At the HSE06 hybrid DFT level, a vacant oxygen site neighboring strontium replacing hafnium in ZrHfO₄ (Pc) (an ordered alloy, in its lowest form at each charge) (remark: not checked against measurements) shows a (0/-1) thermodynamic transition level above the valence band edge of 4.23 eV, a shift per unit pressure of the (0/-1) defect level measured from the valence band edge, ET − EV of 2 meV/GPa and a shift per unit pressure of the (0/-1) trap depth measured from the conduction band edge, EC − ET of 9 meV/GPa. At the DD-r2SCAN level, vanadium replacing silicon neighboring fluorine replacing carbon in 4H-SiC (in its lowest form at each charge) (remark: its two charges lie on unlike sites or axes; not checked against measurements) shows a (+2/0) thermodynamic transition level above the valence band edge of 1.65 eV, a shift per unit pressure of the (+2/0) defect level measured from the valence band edge, ET − EV of 4 meV/GPa and a shift per unit pressure of the (+2/0) trap depth measured from the conduction band edge, EC − ET of -1 meV/GPa. According to HSE06 hybrid DFT, chromium replacing aluminum in Al₇BN₈ (Cm) (an ordered alloy, on the 4b site with 4 N neighbours at a mean 1.90 Å) (remark: less sure for a partly filled d or f shell; a charge may not be stable; the host's gap may be too narrow; this method missed its lab check) has a (+3/+2) thermodynamic transition level above the valence band edge of 0.24 eV and a (+3/+2) thermodynamic transition level below the conduction band edge of 4.81 eV. At the HSEsol level, germanium replacing gallium neighboring calcium replacing gallium in β-Ga₂O₃ (in its lowest form at each charge) (remark: not checked against measurements) shows a (+1/0) thermodynamic transition level above the valence band edge of 0.44 eV, a shift per unit pressure of the (+1/0) defect level measured from the valence band edge, ET − EV of 9 meV/GPa and a shift per unit pressure of the (+1/0) trap depth measured from the conduction band edge, EC − ET of 35 meV/GPa. At the r2SCAN with HSE06 band edges level, interstitial Au in YAG (Y3Al5O12) (Ia-3d) (remark: a lower state may be missing; spin-orbit coupling matters here, and is left out; less sure for a partly filled d or f shell; a charge may not be stable; an unsure finite-size correction; the carriers may be the host's own; the host's gap may be too narrow) shows a (+5/+3) thermodynamic transition level above the valence band edge of 0.11 eV and a (+5/+3) thermodynamic transition level below the conduction band edge of 6.14 eV. At the DD-RSH-CAM level, the silicon interstitial in rhombohedral AlLaO₃ (remark: r2SCAN misplaces the host's 4f levels; a lower state may be missing; a charge may not be stable; the host's gap may be too wide; this method missed its lab check) shows a (+2/+1) thermodynamic transition level above the valence band edge of 5.10 eV, a (+2/+1) thermodynamic transition level below the conduction band edge of 1.32 eV, a (+1/0) thermodynamic transition level above the valence band edge of 5.17 eV and a (+1/0) thermodynamic transition level below the conduction band edge of 1.25 eV. At the r2SCAN with HSE06 band edges + a polaron self-interaction correction level, sodium replacing aluminum in AlGa₃P₄ (P4̄3m) (an ordered alloy) (remark: may be too deep; a charge may not be stable) shows a (-1/-2) thermodynamic transition level above the valence band edge of 0.92 eV and a (-1/-2) thermodynamic transition level below the conduction band edge of 1.37 eV. According to DD-r2SCAN, oxygen replacing nitrogen neighboring manganese replacing gallium in GaN (in its lowest form at each charge) (remark: not checked against measurements) has a (+1/0) thermodynamic transition level above the valence band edge of 1.26 eV, a shift per unit pressure of the (+1/0) defect level measured from the valence band edge, ET − EV of 13 meV/GPa and a shift per unit pressure of the (+1/0) trap depth measured from the conduction band edge, EC − ET of 25 meV/GPa. At the DD-RSH-CAM level, iridium replacing yttrium in C-type Y₂O₃ (on the 8a site with 6 O neighbours at a mean 2.28 Å) (remark: spin-orbit coupling matters here, and is left out; less sure for a partly filled d or f shell; the host's gap may be too wide) shows a (0/-1) thermodynamic transition level above the valence band edge of 5.38 eV. According to HSE06 hybrid DFT, the tantalum interstitial in CdMg₃Te₄ (P4̄3m) (an ordered alloy) (remark: a lower state may be missing; spin-orbit coupling matters here, and is left out; less sure for a partly filled d or f shell; a charge may not be stable; the host's gap may be too narrow; this method missed its lab check) has a (+3/+2) thermodynamic transition level above the valence band edge of 0.18 eV, a (+3/+2) thermodynamic transition level below the conduction band edge of 2.57 eV, a (+1/0) thermodynamic transition level above the valence band edge of 2.53 eV, a (+1/0) thermodynamic transition level below the conduction band edge of 0.22 eV, a (0/-1) thermodynamic transition level above the valence band edge of 2.54 eV and a (0/-1) thermodynamic transition level below the conduction band edge of 0.21 eV. According to r2SCAN+rVV10 with HSE06 band edges, the tungsten interstitial in Ge₄Se₃S (P1̄) (an ordered alloy) (remark: a lower state may be missing; spin-orbit coupling matters here, and is left out; less sure for a partly filled d or f shell; a charge may not be stable) has a (+1/0) thermodynamic transition level above the valence band edge of 0.62 eV, a (+1/0) thermodynamic transition level below the conduction band edge of 0.83 eV, a (-2/-3) thermodynamic transition level above the valence band edge of 1.30 eV, a (-2/-3) thermodynamic transition level below the conduction band edge of 0.15 eV, a (-3/-4) thermodynamic transition level above the valence band edge of 1.39 eV and a (-3/-4) thermodynamic transition level below the conduction band edge of 0.07 eV. At the r2SCAN with HSE06 band edges level, titanium replacing carbon in Si₂CN₄ (Aea2) (remark: less sure for a partly filled d or f shell; the host's gap may be too narrow; this method missed its lab check) shows a (+1/0) thermodynamic transition level above the valence band edge of 1.66 eV and a (+1/0) thermodynamic transition level below the conduction band edge of 4.12 eV. According to DD-r2SCAN, osmium replacing titanium in tetragonal TiSrO₃ (net spin 1 μB at charge -1 and 0 μB at charge -2) (remark: depends on the cell's size; may include a distortion of the host itself) has a (-1/-2) thermodynamic transition level above the valence band edge of 3.29 eV and a (-1/-2) thermodynamic transition level below the conduction band edge of 0.46 eV. At the DD-RSH-CAM level, the cobalt interstitial in Zn₄SeS₃ (P4̄3m) (an ordered alloy) (remark: a lower state may be missing; less sure for a partly filled d or f shell; this method missed its lab check) shows a (+2/+1) thermodynamic transition level above the valence band edge of 1.85 eV and a (+2/+1) thermodynamic transition level below the conduction band edge of 1.86 eV. According to G0W0@r2SCAN + r2SCAN relaxation energies, the nickel interstitial in rutile MgF₂ (remark: a lower state may be missing; less sure for a partly filled d or f shell; the host's gap may be too narrow; not converged with the cell's size; not checked against measurements) has a (+1/0) thermodynamic transition level above the valence band edge of 9.41 eV and a (0/-1) thermodynamic transition level above the valence band edge of 11.32 eV. At the DD-r2SCAN level, As on Ga's site next to Mg on Ga's site in zinc-blende GaAs (F-43m) (in its lowest form at each charge) shows a (0/-1) thermodynamic transition level above the valence band edge of 1.04 eV, a shift per unit pressure of the (0/-1) defect level measured from the valence band edge, ET − EV of 22 meV/GPa and a shift per unit pressure of the (0/-1) trap depth measured from the conduction band edge, EC − ET of 92 meV/GPa. At the DD-RSH-CAM level, the manganese interstitial in α-AlF₃ (remark: a lower state may be missing; less sure for a partly filled d or f shell; a charge may not be stable; the carriers may be the host's own; the host's gap may be too wide; the guest may have taken a host atom's site; this method missed its lab check) shows a (+4/+3) thermodynamic transition level above the valence band edge of 1.51 eV and a (+4/+3) thermodynamic transition level below the conduction band edge of 14.02 eV. According to DD-RSH-CAM, Mo on Zn's site in zinc-blende ZnS (F-43m) (remark: less sure for a partly filled d or f shell) has a (+2/+1) thermodynamic transition level above the valence band edge of 1.41 eV, a (+2/+1) thermodynamic transition level below the conduction band edge of 2.68 eV, a (+1/0) thermodynamic transition level above the valence band edge of 2.35 eV, a (+1/0) thermodynamic transition level below the conduction band edge of 1.74 eV, a (0/-1) thermodynamic transition level above the valence band edge of 3.48 eV and a (0/-1) thermodynamic transition level below the conduction band edge of 0.62 eV. At the HSE06 on r2SCAN geometries level, an interstitial Ni atom in low-density a-SiO₂ (mean over cells' lowest sites) (remark: not checked against measurements; the glass is a bond-switching model) shows a (+2/+1) thermodynamic transition level above the valence band edge of 2.07 eV, a (+1/0) thermodynamic transition level above the valence band edge of 5.14 eV and a (0/-1) thermodynamic transition level above the valence band edge of 5.80 eV. According to HSE06 hybrid DFT, F on O's site next to Ge on Si's site in alpha-quartz SiO2 (P3221) (in its lowest form at each charge) (remark: not checked against measurements) has a (+1/0) thermodynamic transition level above the valence band edge of 3.98 eV, a shift per unit pressure of the (+1/0) defect level measured from the valence band edge, ET − EV of 152 meV/GPa and a shift per unit pressure of the (+1/0) trap depth measured from the conduction band edge, EC − ET of -47 meV/GPa. According to r2SCAN meta-GGA, the hydrogen interstitial neighboring zirconium replacing scandium in cubic Sc₂O₃ (in its lowest form at each charge) (remark: the pair may not be bound; not checked against measurements) has a (+2/0) thermodynamic transition level above the valence band edge of 2.63 eV, a shift per unit pressure of the (+2/0) defect level measured from the valence band edge, ET − EV of -4 meV/GPa and a shift per unit pressure of the (+2/0) trap depth measured from the conduction band edge, EC − ET of 12 meV/GPa. According to dielectric-dependent range-separated hybrid r2SCAN, an extra Se atom on the surface of free-standing puckered monolayer SnSe (remark: a charge is only barely stable; such values missed their lab check) has a (+2/0) thermodynamic transition level above the valence band edge of 0.13 eV, a (+2/0) thermodynamic transition level below the conduction band edge of 2.06 eV and a position of the +2/0 defect transition level relative to E_vac of -4.96 eV. According to G0W0@r2SCAN + r2SCAN relaxation energies, platinum replacing lithium in trigonal NbLiO₃ (remark: spin-orbit coupling matters here, and is left out; less sure for a partly filled d or f shell; the host's gap is unsure; not converged with the cell's size; not checked against measurements) has a (+3/+1) thermodynamic transition level above the valence band edge of 3.42 eV and a (+1/-1) thermodynamic transition level above the valence band edge of 3.50 eV. According to DD-RSH-CAM, Rh on Ti's site in rutile TiO2 (P42/mnm) (remark: a charge may not be stable; less sure for a partly filled d or f shell) has a (0/-1) thermodynamic transition level above the valence band edge of 1.41 eV and a (0/-1) thermodynamic transition level below the conduction band edge of 2.70 eV.